Lu₃SeS₂ in P3̄m1, #164 | r²SCAN | compression modulus 102 GPa
beta-NiC₂O₄ | r²SCAN+U | compression modulus 69 GPa
Ca₁₆Mg₇CrBi₁₆ in P1, #1 | r²SCAN+rVV10 | compression modulus 34 GPa
beta-Mg₃As₂ | r²SCAN+rVV10 | compression modulus 60 GPa
In₃AlAs₄ in I4̄2m, #121 | r²SCAN | compression modulus 62 GPa
Zr₁₆GaSi₇ in I422, #97 | r²SCAN | compression modulus 129 GPa
Ba2YAlTe5 in Cmc21 | r²SCAN+rVV10 | compression modulus 33 GPa
sigma-Nb₂Ir | r²SCAN+rVV10 | compression modulus 255 GPa
Sc₅S₇ in C2/m, #12 | r²SCAN | compression modulus 90 GPa
ZrTiTe₄ in P2/m, #10 | r²SCAN+D4 | compression modulus 26 GPa
BiSbS3 in Pnma | r²SCAN+D4 | compression modulus 32 GPa
CaPd₃Bi₂ in C2/m, #12 | r²SCAN | compression modulus 74 GPa
Ti₅CoSb₂ in I4/mcm, #140 | r²SCAN | compression modulus 118 GPa
Ti4OsBi2 in I4/mcm | GGA-PBEsol | compression modulus 96 GPa
BeGeN₂ in Pna2₁, #33 | r²SCAN+rVV10 | compression modulus 211 GPa
Nd₃CuGe₂ in Pnma, #62 | r²SCAN | compression modulus 69 GPa